Computed values

Compound; Case; Method; Remark; Result
C diffusion along the coincidence interface of Ir(111) with N-terminated wurtzite AlN(000-1); domain-matched at 4:3 surface unit cells, 30° twist, AlN carrying strains of 1% and 1%; DFT (PBEsol); "the same calculation in r2SCAN missed its lab check; an idealized interface"; "[-101] diffusion activation energy, migration plus any defect formation 1.11 eV; [1-21] diffusion activation energy, migration plus any defect formation 1.11 eV; change in diffusion activation energy from bulk to boundary (direction of lowest activation energy) -0.62 eV; minimum Q_gb plus segregation energy, relative to lattice diffusion -2.20 eV"
N transport along the Σ11 (113)/[1-10] symmetric tilt grain boundary in face-centred cubic Au; -; r2SCAN meta-GGA; this method missed its lab check; "[1-10] diffusion activation energy, migration plus any defect formation 0.67 eV; [33-2] diffusion activation energy, migration plus any defect formation 0.78 eV; change in diffusion activation energy from bulk to boundary (direction of lowest activation energy) -0.06 eV; minimum Q_gb plus segregation energy, relative to lattice diffusion -0.41 eV"